Compound, System, Method, Remark, Result
beta-Si3N4 (0001) with 6.0 OH and 6.0 NH groups per nm², "reaction O-H* + HfCl4 → O-HfCl3* + HCl at a full inhibitor layer of bis(dimethylamino)dimethylsilane (bound by SiMe2(NMe2)2 + H* → SiC4H12N* + C2H7N; 2.0 per nm²), less one molecule per cell,, 1.50 nm² cell", r2SCAN+rVV10, "not checked against measurements; from a constrained structure, not a true saddle; the slab has a lower form", "transition-state energy relative to the separated reactants -0.19 eV; surface reaction barrier starting from the adsorbed state 1.46 eV; inhibitor-induced shift in transition-state energy (inhibited minus uninhibited surface, each at its best site) -0.29 eV"
bare Ru(0001), "reaction [C6H15O3Si]* + Ru(chd)(CO)3 → [C6H15O3Si]Ru(chd)(CO)2* + CO (Ru(chd)(CO)3 = tricarbonyl(1,3-cyclohexadiene)ruthenium) at a full inhibitor layer of trimethoxy(propyl)silane (bound by Si(nPr)(OMe)3 → SiC6H15O3* + ½ H2; 1.9 per nm²), 1.57 nm² cell", r2SCAN+rVV10, not checked against measurements, "transition-state energy relative to the separated reactants 1.34 eV; surface reaction barrier starting from the adsorbed state 2.05 eV; reaction energy before product desorption, relative to the separated reactants 1.08 eV; energy of the separated products relative to the separated reactants 1.26 eV"
clean W(110), "reaction Hf(NMe2)4 → C8H23HfN4* + H* (by C-H scission; Hf(NMe2)4 = tetrakis(dimethylamido)hafnium) at a full inhibitor layer of ethanethiol (bound by EtSH → C2H5S* + ½ H2; 6.1 per nm²), less one molecule per cell,, 1.48 nm² cell", r2SCAN+rVV10, "not checked against measurements; the inhibitors move aside, over an unknown barrier", "transition-state energy relative to the separated reactants 0.30 eV; surface reaction barrier starting from the adsorbed state 0.99 eV; inhibitor-induced shift in transition-state energy (inhibited minus uninhibited surface, each at its best site) 3.92 eV; reaction energy before product desorption, relative to the separated reactants -0.80 eV"
"methylated amorphous SiO2 (a model of SiOCH), with 2.8 Si-CH3 and 1.4 OH per nm²", "reaction Ru(tmm)(CO)3 → Ru(tmm)(CO)2* + CO (Ru(tmm)(CO)3 = tricarbonyl(trimethylenemethane)ruthenium) at a full inhibitor layer of benzoic acid (bound by PhCOOH + OH* → C7H5O2* + H2O; 0.7 per nm²), 1.45 nm² cell", ωB97M-V//r2SCAN+rVV10, not checked against measurements; one patch of a glass that a learned potential made; the slab may have a lower form, "transition-state energy relative to the separated reactants 0.90 eV; surface reaction barrier starting from the adsorbed state 1.55 eV; inhibitor-induced shift in transition-state energy (inhibited minus uninhibited surface, each at its best site) -0.22 eV; reaction energy before product desorption, relative to the separated reactants 0.39 eV; energy of the separated products relative to the separated reactants 0.74 eV"